Simulation summary

DFT-LDA run on TiOF2 (space group P4/mmm), at 3 GPa finished: change in volume = -1.885 %
MACE-MPA-0 (machine-learned potential) run on MnCd₂S₃ (space group #119) finished: elastic Debye temperature = 207.1 K
DFT (PBE) run on In2GaSb3 (space group Pm), -1.5% uniaxial strain along [001] finished: longest distance from In to its first shell of neighbours = 2.873 Å, mean transverse strain = 0.373 %
r2SCAN meta-GGA run on c-In₂O₃, -1% biaxial strain in the (001) plane finished: density = 7.065 g/cm³, mean distance to the nearest neighbour = 2.136 Å, shortest distance from In to its first shell of neighbours = 2.130 Å, longest distance from In to its first shell of neighbours = 2.231 Å, strain normal to the (001) plane = 0.981 %; vs lab value: unstrained In2O3 (D5_3, Ia-3): density = 7.179 g/cm³
r2SCAN meta-GGA run on ThCr2Si2-type LaCo2P2 (space group I4/mmm), spins alternating (100) planes (remark: doubtful: it includes the strain energy of another functional's geometry) finished: energy relative to the ferromagnetic start = 50.59 meV per Co atom
DFT (PBE) run on EuPdPtAs₂ (space group #129), +1.5% biaxial strain in the (001) plane finished: volume = 20.1 Å³/atom
PBE+U run on EuPd₂Bi₂ (space group #129) finished: lattice constant a = 4.883 Å, lattice constant c = 10.91 Å
DFT (PBE) run on rutile (TiO₂), -0.75% biaxial strain in the (001) plane finished: energy relative to the unstrained cell = 1.260 meV/atom, mean in-plane stress, positive in tension = -2.580 GPa
r2SCAN meta-GGA run on SrAl₂ZrO₆ (space group #123), at 6 GPa finished: lattice constant a = 3.652 Å, lattice constant c = 7.308 Å, density = 5.603 g/cm³, mean distance to the nearest neighbour = 1.963 Å, shortest distance from Al to its first shell of neighbours = 1.808 Å, longest distance from Al to its first shell of neighbours = 1.846 Å
DFT (PBE) run on Cu2SSe (space group R3m) finished: lowest optical phonon at the zone centre (negative if imaginary) = 58.68 cm⁻¹
PBE+D3(BJ) run on MoVS₄ (space group #187), -0.8% biaxial strain in the (0001) plane finished: density of states within about 0.2 eV of the Fermi level = 0.321 states/eV per atom, spin polarisation near the Fermi level = -31.62 %, largest spin moment on one atom = 0.587 μB, energy relative to the unstrained cell = 1.788 meV/atom, mean in-plane stress, positive in tension = -2.074 GPa
DFT (PBEsol) run on Ti₃In (space group #221) finished: lowest optical phonon at the zone centre (negative if imaginary) = 160.9 cm⁻¹
DFT-LDA run on 4H-Ag (space group #194), started as P63/mmc finished: elastic Debye temperature = 245.4 K; vs lab value: Ag (phase not stated): Debye temperature = 225 K (low temperature limit)
HSE06@PBE run on ZnAl2O4 spinel (space group Fd-3m), +1.5% biaxial strain in the (001) plane finished: calculated band gap = 5.56 eV
DFT (PBEsol) run on ordered CdS₀.₅Se₀.₅ (space group #160) finished: bulk modulus = 57 GPa
GLLB-SC run on MgCdZn₂Te₄ (space group #8) finished: hole mass (harmonic mean over directions) = 0.309 m_e
DFT (PBE) run on L12 CuPt₃ finished: bulk modulus = 224 GPa
DFT (PBEsol) run on Nb₃As (space group #223), +1.12% shear strain between [001] and [110] (remark: doubtful) finished: density of states within about 0.2 eV of the Fermi level = 0.455 states/eV per atom
PBE+D3(BJ) run on BiSb₃Se₄Te₂ (space group #6) finished: lattice constant a = 7.179 Å, lattice constant b = 4.135 Å, lattice constant c = 9.863 Å, density = 6.694 g/cm³, mean distance to the nearest neighbour = 2.855 Å, β of the conventional cell = 104.0 °
r2SCAN meta-GGA run on GeSi₂C₂Sn (space group #44) finished: density of states within about 0.2 eV of the Fermi level = 0.247 states/eV per atom
DFT (PBEsol) run on AuSbAsCl (space group R3m) finished: volume = 23.5 Å³/atom
DFT (PBEsol) run on InGaScAlO6 (space group R3), -1% uniaxial strain along [0001] finished: calculated band gap = 3.10 eV
DFT (PBE) run on ordered Hf₀.₅Zr₀.₅N (space group #187), -0.5% uniaxial strain along [1-100] finished: density of states within about 0.2 eV of the Fermi level = 0.272 states/eV per atom, energy relative to the unstrained cell = 0.458 meV/atom, uniaxial stress, positive in tension = -2.213 GPa
DFT (PBE) run on MgZrCSe (space group P3m1) finished: volume = 22.3 Å³/atom